Simulation summary

BaZn2InSn [P4/nmm], (100) surface, 9.3 Å film; v2-sregTM (remark: doubtful); D(E) averaged from about 0.2 eV below to about 0.2 eV above E_F: 0.404 states/eV per atom
Sc3GeS2 [Immm]; PET-OMat-S (machine-learned potential); shear modulus (VRH average): 54.97 GPa; E_VRH: 137.0 GPa; polycrystalline Poisson's ratio ν (Hill average): 0.246; longitudinal sound velocity v_l (polycrystalline): 6.406 km/s; speed of sound (shear waves, polycrystal): 3.720 km/s; Θ_D (elastic): 461.2 K
AgIn6Au5Sn3 [No. 1], neutral Au-on-In antisite (Au(In)) (site 5 of 6), 30 atoms per supercell, pure elements as reference; optB88-vdW (remark: doubtful: it includes the strain energy of another functional's geometry); ΔE_f: 0.51 eV
(110)-oriented Ta2W3 surface [No. 123], 9.0-Å-thick slab; HSE06; calculated band gap: 0.00 eV